DFT results

Q: What does PBEsol give for Hf₄NiGe₄(021) surface (space group Pnma) (ISPIN = 1)?
A: The WF is 4.01 eV.

Task: estimate the PBEsol result for the (211) surface of W3Re (space group Fm-3m).
Answer: WF 4.52 eV

Q: What does r²SCAN give for the (011) surface of TiP2 (space group Pnma)?
A: The WF is 4.93 eV.

Task: estimate the r²SCAN result for the (101) surface of ZrNi2Al5 (space group I4/mmm) (no spin).
Answer: WF 4.51 eV

Task: estimate the r²SCAN result for Pt₃Ge₂(130) surface (space group Cmcm).
Answer: WF 5.00 eV

Q: What does r2SCAN+D4 give for the (11-23) surface of Sb4S3 (space group R-3m)?
A: The WF is 4.21 eV.

Task: estimate the r²SCAN result for Zr₃Ru₄In(101̄0) surface (space group R3̄m).
Answer: WF 3.75 eV

Task: estimate the r²SCAN result for YCoSi₂(100) surface (space group Cmcm) (ISPIN = 1).
Answer: WF 4.20 eV

Task: estimate the r²SCAN result for Ta₆W₃Re(113) surface (space group P2₁/m).
Answer: WF 4.81 eV

Q: What does r²SCAN give for the (100) surface of Ca3Zn3Ga8 (space group Immm)?
A: The WF is 3.97 eV.

Task: estimate the r²SCAN result for Ag₈In₃(010) surface (space group P2₁/m).
Answer: WF 4.43 eV

Task: estimate the r²SCAN result for the (10-14) surface of SrHfP2 (space group R-3m).
Answer: WF 3.74 eV

Q: What does PBEsol give for the (332) surface of Hf2Ge (space group I4/mcm)?
A: The WF is 4.14 eV.

Task: estimate the r²SCAN result for TiZn₂Al(111) surface (space group P4/mmm).
Answer: WF 4.28 eV

Task: estimate the r²SCAN result for the (131) surface of Zr6N5 (space group C2/m).
Answer: WF 2.59 eV

Q: What does r²SCAN give for the (110) surface of TiTe4 (space group P4/mcc)?
A: The WF is 4.47 eV.

Q: What does r²SCAN give for L12 TiPd₃(211) surface?
A: The WF is 4.52 eV.

Task: estimate the r²SCAN result for the (102) surface of Lu3Ni2Ga4 (space group Pnma) (no spin).
Answer: WF 3.58 eV

Q: What does r²SCAN give for BaAg₂Ge₂(103) surface (space group I4/mmm)?
A: The WF is 3.45 eV.

Task: estimate the PBEsol result for MgCu₄In(110) surface (space group F4̄3m).
Answer: WF 4.23 eV

Q: What does r2SCAN+rVV10 give for Sc₂ZrO(110) surface (space group Cmmm)?
A: The WF is 3.61 eV.

Q: What does PBEsol give for ZrVGe(112) surface (space group I4/mmm)?
A: The WF is 4.26 eV.

Q: What does PBEsol give for the (001) surface of Ti2Ge3Si (space group Pmma)?
A: The WF is 4.24 eV.

Task: estimate the RPBE result for PtAu₂Sn₄(101̄) surface (space group C2/m).
Answer: WF 4.14 eV

Q: What does r²SCAN give for HfVAs(112) surface (space group I4/mmm)?
A: The WF is 3.93 eV.

Task: estimate the r2SCAN+D4 result for the (0001) surface plane of tsumoite (BiTe).
Answer: WF 4.58 eV

Task: estimate the r²SCAN result for the (110) surface of Mn2VGe (space group Fm-3m).
Answer: WF 4.42 eV

Task: estimate the r²SCAN result for the (100) surface of Rh2HfGa (space group I4/mmm).
Answer: WF 4.25 eV

Q: What does r²SCAN give for CaPdCu(110) surface (space group Imma)?
A: The WF is 3.08 eV.

Task: estimate the r²SCAN result for Lu₂BiO₂(101) surface (space group I4/mmm).
Answer: WF 4.08 eV

Task: estimate the r²SCAN result for Th₂Cu₂Sn(301) surface (space group P4/mbm).
Answer: WF 3.30 eV

Q: What does r²SCAN give for Hf₃Sn₂(221) surface (space group P4/mbm)?
A: The WF is 4.19 eV.